First-principles data

HSE06 run on AlIn5P3As3 (P3m1, #156) finished: conduction-band effective mass = 0.07 m_e
PBEsol run on Cu2ZnHfS4 (I-42m) (remark: doubtful) finished: conduction-band effective mass = 0.65 m_e
MVS run on AsSb3Se4Te2 (R3m) finished: conduction-band effective mass = 0.17 m_e
r2SCAN+rVV10 run on ZnCd3Se2Te2 (Amm2, #38) finished: conduction-band effective mass = 0.10 m_e
r2SCAN run on TaLa2NaS2O4 (P1, #1) (remark: doubtful) finished: conduction-band effective mass = 1.47 m_e
HSE12s run on Au2BaSiSe2Te2 (C2, #5) finished: conduction-band effective mass = 0.43 m_e
LAK run on ordered In0.2Al0.8N (R-3m, #166) finished: conduction-band effective mass = 0.56 m_e
LDA run on MgZn3Se3Te (P3m1) finished: conduction-band effective mass = 0.09 m_e
PBEsol+D3 run on Cd3Mg3SeTe5 (P3m1, #156) finished: conduction-band effective mass = 0.13 m_e
r2SCAN run on PdSrBr6 (R-3, #148) finished: conduction-band effective mass = 1.87 m_e
optB88-vdW run on AuBa2P (R3m, #160) finished: conduction-band effective mass = 0.40 m_e
PBEsol run on Au4Tl4Se2TeS (Imm2, #44) finished: conduction-band effective mass = 0.31 m_e
r2SCAN+SOC run on LuIn3C6N12 (R3) finished: conduction-band effective mass = 0.93 m_e
SOGGA run on ScYO4 (Cm, #8) (remark: doubtful) finished: conduction-band effective mass = 1.76 m_e
HSE06 run on AuNa3C4N4 (R3c, #161) (remark: doubtful) finished: conduction-band effective mass = 8.48 m_e
HSE06 run on InScB2As4 (I-42m) finished: conduction-band effective mass = 0.33 m_e
PBEsol run on IrAgK2Cl6 (P-3m1, #164) finished: conduction-band effective mass = 1.14 m_e
r2SCAN+D3(BJ)-ATM run on Rb2LiZrOF5 (I4mm) (remark: doubtful) finished: conduction-band effective mass = 7.19 m_e
HLE17 run on Cu3NbSeTe3 (R3m) finished: conduction-band effective mass = 1.13 m_e
HSE06 run on Ag2ZnI4 (I-4) finished: conduction-band effective mass = 0.26 m_e
HSE06 run on AlBa2SbO6 (Fm-3m, #225) finished: conduction-band effective mass = 0.28 m_e
HSE06+D3(BJ) run on PtSn2S4Se2 (P3m1, #156) finished: conduction-band effective mass = 0.43 m_e
HSE06 run on Hf4SnO9 (C2, #5) finished: conduction-band effective mass = 1.66 m_e
MS0 run on Au2SrBaSi4P6 (Pm, #6) finished: conduction-band effective mass = 0.63 m_e
PBEsol run on Ag2AlBS4 (I-4) finished: conduction-band effective mass = 0.23 m_e
AM05 run on BaSrLuAsO6 (F-43m) finished: conduction-band effective mass = 0.36 m_e
r2SCAN+D3(BJ) run on Cs6B2SO5 (Pm, #6) finished: conduction-band effective mass = 0.76 m_e
r2SCAN run on BiInY2O7 (Ama2, #40) finished: conduction-band effective mass = 0.43 m_e
LMBJ run on Al2MgBa2O6 (R-3m, #166) finished: conduction-band effective mass = 0.50 m_e
LDA run on TiK2H6 (P-62m, #189) finished: conduction-band effective mass = 2.23 m_e
LDA run on SnPbLa2O6 (R-3, #148) finished: conduction-band effective mass = 0.89 m_e
r2SCAN run on LaBiO4 (C2/c) finished: conduction-band effective mass = 0.42 m_e